Relaxed structures from a DFT study of BF3 adsorbed on bare monoclinic HfO2(001)

They can include metastable forms and reference structures, such as a clean host or a free molecule. Learned potentials proposed many of the starting structures, and made any amorphous part.

A slab (BF3Hf32O64), relaxed in r2SCAN+rVV10 with the first 24 atoms held:
100
Lattice="10.179 0 0 0 10.3684 0 0 0 27" pbc="T T F"
O 4.043 3.686 5
O 9.132 3.686 5
O 4.043 8.87 5
O 9.132 8.87 5
O 1.29 1.035 5.263
O 6.38 1.035 5.263
O 1.29 6.219 5.263
O 6.38 6.219 5.263
Hf 2.806 4.949 5.895
Hf 7.896 4.949 5.895
Hf 2.806 10.133 5.895
Hf 7.896 10.133 5.895
Hf 0.106 2.399 6.099
Hf 5.196 2.399 6.099
Hf 0.106 7.583 6.099
Hf 5.196 7.583 6.099
O 1.55 3.67 6.667
O 6.64 3.67 6.667
O 1.55 8.854 6.667
O 6.64 8.854 6.667
O 3.633 1.3 6.998
O 8.723 1.3 6.998
O 3.633 6.484 6.998
O 8.723 6.484 6.998
O 3.926 3.971 7.574
O 9.017 3.962 7.598
O 3.925 9.143 7.59
O 9.012 9.153 7.596
O 0.883 1.585 7.969
O 5.968 1.595 7.972
O 0.879 6.767 7.997
O 5.964 6.787 7.985
Hf 2.474 2.802 8.455
Hf 7.552 2.811 8.476
Hf 2.461 7.999 8.475
Hf 7.553 7.995 8.473
Hf 4.764 0.224 8.81
Hf 9.825 0.253 8.81
Hf 4.737 5.426 8.813
Hf 9.841 5.404 8.834
O 1.193 4.107 9.344
O 6.334 4.201 9.276
O 6.322 9.338 9.313
O 1.207 9.354 9.302
O 3.214 1.308 9.708
O 8.28 1.303 9.708
O 3.182 6.5 9.734
O 8.293 6.497 9.733
O 3.596 3.861 10.128
O 8.696 3.864 10.216
O 3.561 9.034 10.196
O 8.672 9.038 10.219
O 5.594 1.023 10.596
O 0.494 1.066 10.629
O 0.451 6.169 10.687
O 5.543 6.209 10.653
Hf 2.046 4.901 11.132
Hf 7.147 4.975 11.098
Hf 2.027 10.122 11.096
Hf 7.152 10.173 11.124
Hf 4.369 2.408 11.397
Hf 9.499 2.441 11.511
Hf 4.276 7.534 11.489
Hf 9.406 7.559 11.472
O 5.972 3.563 11.868
O 0.777 8.792 11.956
O 5.774 8.917 11.985
O 0.831 3.677 12.166
O 2.866 1.254 12.308
O 8.015 1.296 12.324
O 7.826 6.53 12.347
O 2.798 6.353 12.363
O 3.309 3.801 12.741
O 8.216 4.012 12.912
O 3.113 9.047 12.872
O 8.187 9.155 12.914
O 5.302 1.515 13.2
O 0.239 1.523 13.276
O 5.127 6.753 13.301
O 0.053 6.719 13.373
Hf 1.953 2.496 13.789
Hf 6.7 2.838 13.789
Hf 6.596 8.032 13.784
Hf 4.176 0.08 13.924
Hf 1.532 8.012 13.866
Hf 9.084 0.29 14.033
Hf 3.85 5.382 14.071
Hf 8.777 5.625 14.098
O 5.513 4.212 14.579
O 0.347 9.372 14.696
O 5.566 9.361 14.791
O 2.939 1.202 14.913
O 7.896 1.609 14.923
O 2.74 6.841 14.924
F 2.363 4.111 15.022
O 7.643 6.881 15.008
O 9.465 4.354 15.471
F 0.529 2.403 15.741
B 9.744 3.287 16.192
F 9.262 2.99 17.374
